Calculated properties

formula; symmetry; functional; magnetic moment [μB/atom]
orthorhombic RaHgTeS; Cmc2_1; DFT-r2SCAN; 0.00
cubic Lu2PtSi; Fm-3m; DFT-r2SCAN; 0.00
Sn4P3S; Pm-3m; DFT-PBEsol; 0.00
orthorhombic Cs2K4Au3S2; Immm; DFT (LDA); 0.00